Simulation summary

crystal  space group  system  theory  remark  result
wurtzite gallium nitride  P6₃mc  tungsten interstitial (Wᵢ), charge +3, spin 1/2, about Cs symmetry, nucleus: Ga with 3 N at 1.94 to 1.95 Å, 1 W at 2.40 Å and 5 Ga at 2.48 to 2.56 Å, part of the defect, 2.4 Å from the atom with the most spin  DFT-HSE06  -  ⁶⁹Ga quadrupole coupling constant -40.9 MHz; EFG asymmetry parameter η 0.06; ∫(ρ↑ − ρ↓) dV over the atom's Voronoi cell -0.034 electrons; l = 0 projected spin population in the atom's PAW sphere -0.025 electrons; spin-up minus spin-down p occupation in the atom's PAW sphere -0.016 electrons; integrated d spin density inside the atomic PAW sphere 0.002 electrons
one Ru interstitial in FSG (SiOF) with 7% F  -  εF = Eg/2, referenced to the VBM  DFT-r2SCAN  not checked against measurements; the glass is a bond-switching model  most stable charge state 1 e
amorphous InGaZnO4 of low density (4.75 g/cm³)  -  Zn atom (neighbours O at 1.92, 2.00 and 2.08 Å; H at 1.67 Å; nearest metal Ga at 2.95 Å; 1.67 Å from the defect) at interstitial H (charge -1; as H on metal; nearest metals Zn at 1.7 Å, In at 2.1 Å, Zn at 2.9 Å, In at 2.9 Å and Ga at 3.3 Å)  LAK ΔSCF on r2SCAN geometries  not checked against measurements; a learned potential made the glass; usually not the lowest form at this charge; without the cell's charged background, about 0.2 eV higher per unit of positive charge  Zn 2p BE shift vs. mean Zn BE of the defect-free film -0.15 eV
orthorhombic Cu₃Al  Pmmn  Al-rich by 0.2 at.%, lattice parameter a smaller than b  r2SCAN + transition-state theory with r2SCAN vibrations  this method missed its lab check on diffusion in compounds; leaves out a mechanism that could be faster; a lower path may exist  -d ln D/d(1/kBT) at 300 °C, D being the net-transport (not tracer) diffusivity of Cu along b 1.80 eV; base-10 logarithm of the net-transport diffusion coefficient of copper along [010], as distinct from its tracer value, in cm²/s at 100 °C -26.1; base-10 logarithm of the net-transport diffusion coefficient of copper along [010], as distinct from its tracer value, in cm²/s at 300 °C -17.6; base-10 logarithm of the net-transport diffusion coefficient of copper along [010], as distinct from its tracer value, in cm²/s at 400 °C -15.3; frequency factor D0 of the copper net-transport diffusivity (not the tracer value), b-axis direction 0.01 cm²/s; activation volume for net-transport (non-tracer) diffusion of Cu along the b axis 0.83 atomic volumes
single Ag atom on freestanding monolayer 1H-WS₂ with one W and three adjacent S atoms removed from the upper face  -  -  HSE06+rVV10 on r2SCAN+rVV10 geometries  the same calculation in r2SCAN+rVV10 missed its lab check  E_ads at the most favorable site, referenced to the isolated atom, positive for binding 2.48 eV; transition-state energy for penetration relative to the free atom -1.99 eV; ΔE_min (ref. adatom on pristine sheet) -1.91 eV; energy relative to an adatom on the pristine sheet at the transition state for passing through -1.43 eV
Ru atom inserted into amorphous In₂O₃  -  q = 0, average of the lowest-energy sites of the cells  DD-PBE0 on r2SCAN geometries  not checked against measurements; a learned potential made the glass; charge or spin leaves the guest in some cells; an electronic state is unsure  solution energy relative to a free Ru atom -4.62 eV
dissociative (e,2e) reaction of gas-phase AlH(OH) leading to neutral Al(OH) and the H⁺ ion  -  -  PBE0-D3(BJ)//ωB97X-D3(BJ)  not checked against measurements  0 K thermochemical threshold energy 15.15 eV
Σ83 (735)[11-2] symmetric tilt grain boundary in rock-salt TiN  -  -  DFT-r2SCAN  not checked against measurements  ideal work of separation referenced to relaxed pristine surfaces 3.53 J/m2; perfect-crystal cleavage energy for the planes of the boundary 6.07 J/m2
Gd-doped anatase TiO₂ with 2 Gd substituting for Ti and 1 oxygen vacancy per 8 formula units  -  most stable of the configurations tested, unstressed, P1 space group, axes in the ideal anatase setting with a ≤ b  DFT (LDA)  not checked against measurements; the anatase cell is probably only metastable; the anatase cell is partly reconstructed  lattice parameter a 3.513 Å; lattice constant b 3.552 Å; lattice constant c 10.538 Å; volume per formula unit 32.65 Å3; maximum absolute deviation of the lattice angles α, β, γ from 90° 4.9 degrees
C at the (10-12)[1-210] symmetric tilt grain boundary in hcp Ru  -  interstitial, 2.92 solute atoms per nm²  DFT-r2SCAN  -  minimum C-Ru distance 1.99 Å; Bader-analysis charge state of the carbon solute (negative = electrons gained) -0.85 e; expansion normal to the boundary relative to the clean boundary 0.14 Å
Si₂N₂O with an amorphous structure  -  reaction Si-N + HF → Si-F + H-N of one molecule with one Si-N bond, one site selected as typical, initial bond length 1.75 Å, attacked Si linked to 2 O and 2 N, leaving-group N to 3 Si at 131° and 132° to the bond being broken  r2SCAN+rVV10  a learned potential made the glass  ZPE correction to the energy of the reactant complex (relative to the isolated molecule and pristine glass) 0.07 eV; reaction-energy zero-point correction ΔZPE (free gas and pristine glass as reference) 0.14 eV
α-cristobalite SiO₂(101) surface with 4.9 single silanol groups per nm²  -  Cl atom (in C3H8ClOSi; bonded to Si) of the adsorbed product of the step O-Si(nPr)Cl2* + H2O → O-Si(nPr)Cl(OH)* + HCl (earlier: Si(nPr)Cl3 binds at O-H and loses Cl as HCl), coverage 0.61 × 10¹⁴ cm⁻²  HSE06 ΔSCF on r2SCAN+rVV10 geometries  not checked against measurements; the product may have lower forms  core-level Cl 2p3/2 binding-energy shift (relative to Cl bonded to Si in gaseous Si(nPr)Cl3) -0.71 eV
a-Si₃N₄ slab terminated by NH₂ (4.3 nm⁻²) and NH (4.3 nm⁻²)  -  tricarbonyl(1,3-cyclohexadiene)ruthenium adsorbed, A = 1.16 nm² per cell  transition-state theory on optB88-vdW//r2SCAN+rVV10  not checked against measurements; one patch of a glass that a learned potential made; the slab has a lower form  Arrhenius activation energy Ea,des for desorption of the intact molecule, T = 250 °C 0.81 eV; log10 of the rate coefficient for molecular desorption in s⁻¹ at 150 °C 8.1; log10 of the rate coefficient for molecular desorption in s⁻¹ at 250 °C 10.0; log10 of the rate coefficient for molecular desorption in s⁻¹ at 350 °C 11.2; log10 of the rate coefficient for molecular desorption in s⁻¹ at 450 °C 12.1
c-silicon  -  substitutional rhenium dopant (Re_Si), charge +1, spin 1, about Td symmetry, nucleus: Re with 4 Si at 2.41 Å, part of the defect and with the most spin  DFT-HSE06  a mean over unlike nuclei or directions  ∫(ρ↑ − ρ↓) dV over the atom's Voronoi cell 1.716 electrons; l = 0 projected spin population in the atom's PAW sphere 0.027 electrons; spin-up minus spin-down p occupation in the atom's PAW sphere 0.003 electrons; integrated d spin density inside the atomic PAW sphere 1.511 electrons
a free-standing (100) film of 6 cation layers cut from polar orthorhombic (Pca21) ZrO2  -  polar axis c, with 2 HCl taken up on each face per 26 Å² cell  HSE06 on r2SCAN+rVV10 geometries  not checked against measurements; sensitive to the arrangement of H; the k-mesh can miss a band edge  ionization energy averaged over both surfaces 8.61 eV; mean of the top- and bottom-surface EAs 4.06 eV; calculated band-gap energy (counting any surface states) 4.55 eV
P42/nmc tetragonal Hf₀.₅Zr₀.₅O₂, Sc on 6.25% of cation sites, compensating O vacancies on 1.56% of O sites  -  coherent with the (001) plane of the polar phase at -3% biaxial strain, in its own most stable orientation, one SQS supercell (Hf₁₅Zr₁₅Sc₂O₆₃)  DFT-PBEsol  not checked against measurements  ⟨ε∞⟩ 5.36